HfCl4 adsorbed on a full inhibitor layer of (dimethylamino)trimethylsilane (bound by SiMe3(NMe2) → SiC5H14N* + ½ H2; 1.9 per nm²), less one molecule per cell, on bare copper(110) (1.08 nm² cell) was studied in r²SCAN+rVV10 (remark: the inhibitors move aside, over an unknown barrier), where its closest Hf···Cu contact, Hf of the molecule to Cu of the surface equals 2.71 angstrom, its elevation of the precursor's Hf above the highest non-hydrogen atom of the undisturbed layer equals -2.9 angstrom and its Bader net charge of the adsorbate equals -0.52 e.